Simulation summary

Within transition-state theory on RPBE with PBEsol's prefactor, an isolated Ti adatom on Ir(110) (remark: the same calculation in r2SCAN+rVV10 missed its lab check on barriers) is found to have a single-path hopping rate in the most favorable direction at 25 °C of 750000 s⁻¹, a single-path hopping rate in the most favorable direction at 100 °C of 1.5e+07 s⁻¹, a single-path hopping rate in the most favorable direction at 250 °C of 4.5e+08 s⁻¹ and a single-path hopping rate in the most favorable direction at 400 °C of 3e+09 s⁻¹.
Within transition-state theory on PBEsol, an isolated Ti adatom on Rh(111) (remark: the same calculation in r2SCAN+rVV10 missed its lab check on barriers) is found to have a single-path hopping rate in the most favorable direction at 25 °C of 1.5e+07 s⁻¹, a single-path hopping rate in the most favorable direction at 100 °C of 1.8e+08 s⁻¹, a single-path hopping rate in the most favorable direction at 250 °C of 2.9e+09 s⁻¹ and a single-path hopping rate in the most favorable direction at 400 °C of 1.4e+10 s⁻¹.
Mg_1 on clean TaC(100) was studied in transition-state theory on RPBE with r2SCAN+rVV10's prefactor (remark: the same calculation in r2SCAN+rVV10 missed its lab check on barriers), where its single-path hopping rate in the most favorable direction at 25 °C equals 1.6e+09 s⁻¹, its single-path hopping rate in the most favorable direction at 100 °C equals 6.8e+09 s⁻¹, its single-path hopping rate in the most favorable direction at 250 °C equals 3.6e+10 s⁻¹ and its single-path hopping rate in the most favorable direction at 400 °C equals 9e+10 s⁻¹.
Within transition-state theory on RPBE with r2SCAN+rVV10's prefactor, a single Nb adatom on Au(111) (remark: the same calculation in r2SCAN+rVV10 missed its lab check on barriers; the adatom is metastable, as it's lower once it enters or rearranges the surface; only a scale, as the barrier is under 3 kT) is found to have a single-path hopping rate in the most favorable direction at 25 °C of 1.4e+12 s⁻¹, a single-path hopping rate in the most favorable direction at 100 °C of 1.6e+12 s⁻¹, a single-path hopping rate in the most favorable direction at 250 °C of 2e+12 s⁻¹ and a single-path hopping rate in the most favorable direction at 400 °C of 2.3e+12 s⁻¹.
a lone iridium adatom on monolayer WS₂ was studied in transition-state theory on rev-vdW-DF2 with r2SCAN+rVV10's prefactor (remark: the same calculation in r2SCAN+rVV10 missed its lab check on barriers), where its single-path hopping rate in the most favorable direction at 25 °C equals 3.3e-06 s⁻¹, its single-path hopping rate in the most favorable direction at 100 °C equals 0.017 s⁻¹, its single-path hopping rate in the most favorable direction at 250 °C equals 300 s⁻¹ and its single-path hopping rate in the most favorable direction at 400 °C equals 67000 s⁻¹.
Within transition-state theory on r2SCAN+rVV10, an isolated N adatom on Nb(110) (remark: this method missed its lab check on barriers) is found to have a single-path hopping rate in the most favorable direction at 25 °C of 1.7e-09 s⁻¹, a single-path hopping rate in the most favorable direction at 100 °C of 3.7e-05 s⁻¹, a single-path hopping rate in the most favorable direction at 250 °C of 3.4 s⁻¹ and a single-path hopping rate in the most favorable direction at 400 °C of 1900 s⁻¹.
Within transition-state theory on HSE06//r2SCAN+rVV10 with r2SCAN+rVV10's prefactor, a lone manganese adatom on monolayer MoSe₂ (remark: the same calculation in r2SCAN+rVV10 missed its lab check on barriers) is found to have a single-path hopping rate in the most favorable direction at 25 °C of 6.6e+09 s⁻¹, a single-path hopping rate in the most favorable direction at 100 °C of 2.4e+10 s⁻¹ and a single-path hopping rate in the most favorable direction at 250 °C of 1e+11 s⁻¹.
Within transition-state theory on r2SCAN+rVV10 with PBEsol's prefactor, an isolated P adatom on Pd(111) (remark: this method missed its lab check on barriers; the slab's magnetism may be an artefact) is found to have a single-path hopping rate in the most favorable direction at 25 °C of 7.7e+07 s⁻¹, a single-path hopping rate in the most favorable direction at 100 °C of 7.4e+08 s⁻¹, a single-path hopping rate in the most favorable direction at 250 °C of 9.9e+09 s⁻¹ and a single-path hopping rate in the most favorable direction at 400 °C of 4.1e+10 s⁻¹.
an isolated Ir adatom on single-layer hexagonal BN was studied in transition-state theory on rev-vdW-DF2 with r2SCAN+rVV10's prefactor (remark: the same calculation in r2SCAN+rVV10 missed its lab check on barriers; functionals disagree on its spin), where its single-path hopping rate in the most favorable direction at 25 °C equals 320000 s⁻¹, its single-path hopping rate in the most favorable direction at 100 °C equals 7.9e+06 s⁻¹, its single-path hopping rate in the most favorable direction at 250 °C equals 3.1e+08 s⁻¹ and its single-path hopping rate in the most favorable direction at 400 °C equals 2.4e+09 s⁻¹.
an isolated Mg adatom on Fe(100) was studied in transition-state theory on r2SCAN+rVV10 with RPBE's prefactor (remark: this method missed its lab check on barriers), where its single-path hopping rate in the most favorable direction at 25 °C equals 2.2e+07 s⁻¹, its single-path hopping rate in the most favorable direction at 100 °C equals 2.5e+08 s⁻¹, its single-path hopping rate in the most favorable direction at 250 °C equals 3.8e+09 s⁻¹ and its single-path hopping rate in the most favorable direction at 400 °C equals 1.7e+10 s⁻¹.
a single Mn adatom on a bare wurtzite ZnO (10-10) slab was studied in transition-state theory on HSE06//r2SCAN+rVV10 with r2SCAN+rVV10's prefactor (remark: the same calculation in r2SCAN+rVV10 missed its lab check on barriers; the adatom is metastable, as it's lower once it enters or rearranges the surface), where its single-path hopping rate in the most favorable direction at 25 °C equals 2e+11 s⁻¹.
Within transition-state theory on r2SCAN+rVV10, an isolated Ru adatom on monolayer WSe₂ under 1.5% biaxial tensile strain (remark: this method missed its lab check on barriers) is found to have a single-path hopping rate in the most favorable direction at 25 °C of 0.00011 s⁻¹, a single-path hopping rate in the most favorable direction at 100 °C of 0.31 s⁻¹, a single-path hopping rate in the most favorable direction at 250 °C of 2700 s⁻¹ and a single-path hopping rate in the most favorable direction at 400 °C of 410000 s⁻¹.
an isolated Na atom adsorbed on the basal plane of single-layer 1T-HfS₂ was studied in transition-state theory on r2SCAN+rVV10 (remark: this method missed its lab check on barriers; may depend on the cell and k-mesh), where its single-path hopping rate in the most favorable direction at 25 °C equals 1.3e+10 s⁻¹, its single-path hopping rate in the most favorable direction at 100 °C equals 3.9e+10 s⁻¹ and its single-path hopping rate in the most favorable direction at 250 °C equals 1.3e+11 s⁻¹.
Within transition-state theory on PBEsol, an isolated B adatom on W(211) (remark: the same calculation in r2SCAN+rVV10 missed its lab check on barriers) is found to have a single-path hopping rate in the most favorable direction at 25 °C of 0.00038 s⁻¹, a single-path hopping rate in the most favorable direction at 100 °C of 0.78 s⁻¹, a single-path hopping rate in the most favorable direction at 250 °C of 4800 s⁻¹ and a single-path hopping rate in the most favorable direction at 400 °C of 610000 s⁻¹.
Within transition-state theory on r2SCAN+rVV10 with PBEsol's prefactor, an isolated Si adatom on Zr(0001) (remark: this method missed its lab check on barriers; the slab's magnetism may be an artefact; only a scale, as the barrier is under 3 kT) is found to have a single-path hopping rate in the most favorable direction at 100 °C of 4.1e+11 s⁻¹, a single-path hopping rate in the most favorable direction at 250 °C of 8.9e+11 s⁻¹ and a single-path hopping rate in the most favorable direction at 400 °C of 1.4e+12 s⁻¹.
an isolated Rh adatom on Mo(211) was studied in transition-state theory on r2SCAN+rVV10 (remark: this method missed its lab check on barriers; the program warned about an electronic state; the slab's magnetism may be an artefact), where its single-path hopping rate in the most favorable direction at 25 °C equals 23000 s⁻¹, its single-path hopping rate in the most favorable direction at 100 °C equals 920000 s⁻¹, its single-path hopping rate in the most favorable direction at 250 °C equals 6e+07 s⁻¹ and its single-path hopping rate in the most favorable direction at 400 °C equals 6.1e+08 s⁻¹.
an isolated Cl adatom on Os(0001) was studied in transition-state theory on r2SCAN+rVV10 (remark: this method missed its lab check on barriers), where its single-path hopping rate in the most favorable direction at 25 °C equals 1.5e+09 s⁻¹, its single-path hopping rate in the most favorable direction at 100 °C equals 7.2e+09 s⁻¹, its single-path hopping rate in the most favorable direction at 250 °C equals 4.3e+10 s⁻¹ and its single-path hopping rate in the most favorable direction at 400 °C equals 1.2e+11 s⁻¹.
F_1 on clean InP(110) was studied in transition-state theory on r2SCAN+rVV10 (remark: this method missed its lab check on barriers; the search for paths was incomplete; a saddle lies slightly off the traced path; a lower route may have been missed; the prefactor is assumed, and may be tenfold off), where its single-path hopping rate in the most favorable direction at 25 °C equals 1.1e+07 s⁻¹, its single-path hopping rate in the most favorable direction at 100 °C equals 1.4e+08 s⁻¹, its single-path hopping rate in the most favorable direction at 250 °C equals 2.4e+09 s⁻¹ and its single-path hopping rate in the most favorable direction at 400 °C equals 1.2e+10 s⁻¹.
Within transition-state theory on PBEsol with r2SCAN+rVV10's prefactor, an isolated Pt atom adsorbed on the basal plane of single-layer 1T-ZrS₂ (remark: the same calculation in r2SCAN+rVV10 missed its lab check on barriers) is found to have a single-path hopping rate in the most favorable direction at 25 °C of 1.0 s⁻¹, a single-path hopping rate in the most favorable direction at 100 °C of 310 s⁻¹, a single-path hopping rate in the most favorable direction at 250 °C of 210000 s⁻¹ and a single-path hopping rate in the most favorable direction at 400 °C of 7.8e+06 s⁻¹.
Nb_1 on clean ZrN(100) was studied in transition-state theory on rev-vdW-DF2 with r2SCAN+rVV10's prefactor (remark: the same calculation in r2SCAN+rVV10 missed its lab check on barriers; the program warned about an electronic state), where its single-path hopping rate in the most favorable direction at 25 °C equals 3.7e-06 s⁻¹, its single-path hopping rate in the most favorable direction at 100 °C equals 0.015 s⁻¹, its single-path hopping rate in the most favorable direction at 250 °C equals 210 s⁻¹ and its single-path hopping rate in the most favorable direction at 400 °C equals 41000 s⁻¹.
Within transition-state theory on RPBE, Ti adatom on Ti(0001), ε_biax = −3% (remark: not checked against measurements; the clean slab's structure differs between functionals; the prefactor is assumed, and may be tenfold off) is found to have a single-path hopping rate in the most favorable direction at 25 °C of 4.4e+10 s⁻¹ and a single-path hopping rate in the most favorable direction at 100 °C of 1.5e+11 s⁻¹.
Within transition-state theory on PBEsol, Cu/Pt(111) (single adatom, 1.5% biaxial tensile strain) (remark: not checked against measurements) is found to have a single-path hopping rate in the most favorable direction at 25 °C of 1e+09 s⁻¹, a single-path hopping rate in the most favorable direction at 100 °C of 4.9e+09 s⁻¹, a single-path hopping rate in the most favorable direction at 250 °C of 2.9e+10 s⁻¹ and a single-path hopping rate in the most favorable direction at 400 °C of 8e+10 s⁻¹.
Within transition-state theory on r2SCAN+rVV10 with RPBE's prefactor, an isolated Bi adatom on Ni(100) (remark: this method missed its lab check on barriers) is found to have a single-path hopping rate in the most favorable direction at 25 °C of 16 s⁻¹, a single-path hopping rate in the most favorable direction at 100 °C of 2600 s⁻¹, a single-path hopping rate in the most favorable direction at 250 °C of 860000 s⁻¹ and a single-path hopping rate in the most favorable direction at 400 °C of 2.1e+07 s⁻¹.
a single Mn adatom on Cu(111) under 1.5% of biaxial compression was studied in transition-state theory on RPBE with r2SCAN+rVV10's prefactor (remark: not checked against measurements; only a scale, as the barrier is under 3 kT), where its single-path hopping rate in the most favorable direction at 25 °C equals 6.3e+11 s⁻¹, its single-path hopping rate in the most favorable direction at 100 °C equals 7.6e+11 s⁻¹, its single-path hopping rate in the most favorable direction at 250 °C equals 9.4e+11 s⁻¹ and its single-path hopping rate in the most favorable direction at 400 °C equals 1.1e+12 s⁻¹.